According to PBEsol, BaCu2Ga (space group R-3m) has a shear modulus of 23 GPa and a Young's modulus of 61 GPa. At the r²SCAN level, a cubic OsReHf2(1 1 0) slab (space group Fm-3m) shows a surface energy of 2.84 J/m2. At the r²SCAN level, a neutral tantalum vacancy in orthorhombic TaZn2N3 (space group Cmc2_1) (Ta-rich) shows a formation energy of 8.13 eV. According to PBEsol, cobalt dissolved at low concentration in triclinic PdNi7Si8 (space group P-1) has a heat of solution of Co on Pd's site of -1.41 eV, a heat of solution of Co on Pd's site at saturation of 0.21 eV and a change of volume by one atom of Co on Pd's site of -6.7 Å³.